Q: What does CCSD(T)//PBE0-D3(BJ) give for the gas-phase reaction GaCp3 + H2O → GaCp2(OH) + CpH (remark: not checked against measurements; the barrier from the reactants' complex may be much higher)?
A: The activation enthalpy at 298 K (one step, from separated reactants) is 14.0 kJ/mol.

Q: What does r2SCAN+rVV10 give for antiparallel 2L PtSe₂ at the AbC AcB → AbC BaC sliding midpoint (stacking listed bottom to top, anions in uppercase, symmetric dual-gate doping, electronic temperature 300 K, fixed atomic positions) (remark: not checked against measurements)?
A: The electronic free energy relative to AbC AcB stacking with 3×10¹³ holes per cm² is 26.74 meV per unit cell, the electronic free energy relative to AbC AcB stacking with 1×10¹³ holes per cm² is 25.72 meV per unit cell, the electronic free energy relative to AbC AcB stacking with 0.3×10¹³ holes per cm² is 25.29 meV per unit cell, the electronic free energy relative to AbC AcB stacking with no carriers is 25.09 meV per unit cell, the electronic free energy relative to AbC AcB stacking with 0.3×10¹³ electrons per cm² is 25.05 meV per unit cell and the electronic free energy relative to AbC AcB stacking with 1×10¹³ electrons per cm² is 24.93 meV per unit cell.

Q: What does RPBE//rev-vdW-DF2 give for the reaction Ru(chd)(CO)2* → Ru(CO)2* + chd* on Ru(10-11) (chd: 1,3-cyclohexadiene) (remark: this method puts whole depositions too far uphill)?
A: The reaction energy (each species adsorbed separately) is 0.03 eV.

Task: estimate the PBE0-D3(BJ) result for gaseous GaCl2(SH).
Answer: dipole moment 1.45 D, HOMO energy -8.39 eV, computed HOMO-LUMO gap 6.61 eV, zero-point energy 32.0 kJ/mol, standard entropy at 298 K 348 J/(mol K) and harmonic wavenumber of the strongest infrared band 453 cm-1

Task: estimate the LC-ωPBE-D3(BJ)/SMD//B3LYP-D4 result for the aqueous cleavage of the B-N bond of B(OH)2-NHB(NH2)2 (a cluster model of boron nitride) by HF with H3O⁺ (3 further explicit waters, etchant at 1 mol/L, its parts already together, associative path) (remark: this method missed its lab check).
Answer: Gibbs energy barrier at 25 °C (largest rise from the reactants or any minimum reached first) 40.4 kJ/mol and log10 of the Eyring rate per bond in s⁻¹ (25 °C, 1 mol/L of preassociated etchant) 5.7

Task: estimate the B3LYP-D4/C-PCM result for the aqueous cleavage of the Ge-Ge bond of GeH2(GeH3)-GeH3 (a cluster model of germanium) by HF with H3O⁺ (adduct-free direct pathway, 1 M etchant as a preformed complex, 3 added explicit waters) (remark: this method missed its lab check; ωB97M-V's barriers for Ge and SiGe are far above those from measured etch rates).
Answer: Gibbs energy rise at 25 °C (between the two points that set ωB97M-V's barrier) 182.3 kJ/mol

Q: What does rev-vdW-DF2 give for surface-bound CH₂CN on silicon-terminated NiSi₂(111) (remark: this method missed its lab check)?
A: The formation energy (against CH4(g), NH3(g) and H2(g)) is 2.98 eV.

Q: What does RPBE//rev-vdW-DF2 give for adsorbed C₂H₄ on NiAl(110) (mixed Al/Ni termination, Al(CH₃) precoverage 6.4 nm⁻²) (periodic surface cell of 0.94 square nanometres) (remark: the same calculation in rev-vdW-DF2 missed its lab check on clean surfaces; it binds differently on the clean surface)?
A: The change in adsorption energy from the clean surface (positive if weaker) is -0.04 eV.

Task: estimate the rev-vdW-DF2//r2SCAN+rVV10 result for the hydroxylated (0001) surface of wurtzite ZnO with 5.6 nm⁻² bridging OH, after F-for-OH exchange of 5.5 nm⁻² (in-plane supercell area: 1.08 nm2) (remark: the polar slab has an unscreened field).
Answer: shift of the vacuum level from the unmodified surface (against the potential deep in the slab) 2.54 eV

Task: estimate the DFT-HSE06 result for a Si dangling bond (backed by three Si, a model of the Pb1 centre) near the interface of SiO2 on Si(001) under 1.5% biaxial tension (1.1 Å on the silicon side of interface no. 1) (remark: one site in one model; this method failed its lab check).
Answer: effective correlation energy U (charge 0) 0.99 eV

Q: What does RPBE//rev-vdW-DF2 give for the scandium phosphide Sc₃P₂ [No. 62] (remark: not checked against measurements)?
A: The harmonic free energy of formation at 200 °C (from solid Sc and black phosphorus) is -1.257 eV/atom, the harmonic free energy of formation at 300 °C (from solid Sc and black phosphorus) is -1.252 eV/atom and the harmonic free energy of formation at 400 °C (from solid Sc and black phosphorus) is -1.248 eV/atom.

Task: estimate the LAK result for CuAl2-type Mo₂B (structure optimized with r2SCAN) (remark: the lattice has imaginary phonons at 295 K in one or more functionals).
Answer: mean Fermi velocity 5.39 ×10⁵ m/s